Computed values

With RPBE//rev-vdW-DF2, we obtain for CF₃C(O)CC(O)CF(O)O* dissociation into CF₃C(O)CCO* and OCFO* on Cu(111) (remark: not checked against measurements) a ΔrE for separately adsorbed species of -2.13 eV.